Computed values

N on O's site with added H near the interface of amorphous Al2O3 on β-Ga2O3(-201), β-Ga2O3, 3.3 Å from interface 1 by r2SCAN (remark: one site in one model; not checked against measurements) -> passivation reaction energy (negative if exothermic) exchanging atoms with H2 molecules (Fermi level at mid-gap of β-Ga2O3) -2.15 eV
C on Ga's site with added H near the interface of Al2O3 on cation-terminated In0.5Ga0.5As(001), 2.9 Å into the In0.5Ga0.5As from interface 1, the upper cation-terminated (001) face of In0.5Ga0.5As against Al2O3 by r2SCAN (remark: one site in one model; includes a wider rearrangement of the stack; the defect moves or rebonds away from this site; not checked against measurements) -> reaction energy ΔE of passivation by atom exchange with H2 molecules, for a Fermi level in the middle of the In0.5Ga0.5As band gap (ΔE < 0 if exothermic) -1.10 eV